Simulation summary

At the GGA-PBEsol level, TaPbS2 (P63/mmc, No. 194) shows a lattice constant a of 3.321 Å and a lattice constant c of 17.75 Å. As measured, it has a = 3.3 Å (hexagonal).